Calculated properties

When the reaction TiCpCl3(g) + 5 AlH3(N(CH3)3)(g) → Al3Ti(s) + AlCp(g) + AlCl3(g) + 5 N(CH3)3(g) + 15/2 H2(g) is calculated with optB88-vdW//rev-vdW-DF2 (remark: this method missed its lab check, putting depositions too far uphill), the reaction energy (electronic) is 1.92 eV, the Gibbs reaction energy at 200 °C, all gases at 1 bar each is -3.34 eV, the Gibbs reaction energy at 300 °C, all gases at 1 bar each is -4.35 eV and the Gibbs reaction energy at 400 °C, all gases at 1 bar each is -5.36 eV.

When HfCl4 adsorbed on a full inhibitor layer of diethyl disulfide (bound by Et2S2 → 2 C2H5S*; 2.7 per nm²), less one molecule per cell, on clean (110) surface of tungsten (1.48 nm² supercell, gas pressure 10 Pa) is calculated with transition-state theory on rev-vdW-DF2//r2SCAN+rVV10 (remark: not checked against measurements; it binds more strongly between the inhibitors; with estimated vibrations), the log10 θ_mol,eq (fractional, non-reactive) at 250 °C is -8.6.

When a Si dangling bond (backed by three C) near the interface of SiO2 on the polar faces of 4H-SiC (0.8 Å into the 4H-SiC from interface 1, the Si face, (0001), of 4H-SiC against SiO2, total charge 0, reaction: Si• + HF → Si-F + H) is calculated with r2SCAN meta-GGA (remark: one path at one site in one model; the released atom ends up bonded, not free; more than one step, with one saddle converged; not checked against measurements), the transition-state energy relative to the isolated neutral dangling bond and gas-phase HF is 0.73 eV.

We ran transition-state theory on r2SCAN+rVV10 on the reaction O-H* + Hf(NMe2)4 → O-Hf(NMe2)3* + HNMe2 (Hf(NMe2)4 = tetrakis(dimethylamido)hafnium) at a full inhibitor layer of butyltrihydroxysilane (bound by Si(nBu)(OH)3 + H* → SiC4H11O2* + H2O; 2.8 per nm²), less one molecule per cell, on a-SiO2 slab with 4.1 surface OH per nm² (1.45 nm² supercell, gas pressure 10 Pa) (remark: not checked against measurements; from a constrained structure, not a true saddle; one patch of a glass that a learned potential made; the slab has a lower form; with estimated vibrations) and found that its log10 of the net rate per site in s⁻¹ at 150 °C, ignoring competing reactions is 4.1, its log10 of the net rate per site in s⁻¹ at 250 °C, ignoring competing reactions is 4.1 and its log10 of the net rate per site in s⁻¹ at 350 °C, ignoring competing reactions is 4.0.